## U2Tc3Si5 (space group P4/mnc)
r2SCAN results
6d-projected local density of states at the Fermi level per eV per uranium atom: 0.32
5f-projected local density of states at the Fermi level per eV per uranium atom: 1.54
4d-projected local density of states at the Fermi level per eV per technetium atom: 0.78
3p-projected local density of states at the Fermi level per eV per silicon atom: 0.11

## NiGa4 (space group Im-3m)
r2SCAN results
average Bader charge of Ni: -0.46 e
average Bader charge of Ga: 0.12 e

## YAgOS (space group Pcca)
r2SCAN results
absolute value of the nuclear quadrupole coupling constant of oxygen: 0.568 MHz
max. NQR freq. (O): 0.153 MHz
main component Vzz of the EFG tensor at S: 6.60 ×10²¹ V/m²
sulfur electric field gradient (EFG) asymmetry parameter: 0.76
absolute value of the nuclear quadrupole coupling constant of sulfur: 11.1 MHz
max. NQR freq. (S): 6.05 MHz

## SrAu3 (space group Pnma)
r2SCAN results
ratio of absorption cross-section to particle volume for a small sphere suspended in water at wavelengths of 400 to 700 nm: 26 μm²/μm³
ratio of absorption cross-section to particle volume for a small sphere suspended in water at wavelengths of 700 to 1350 nm: 6.9 μm²/μm³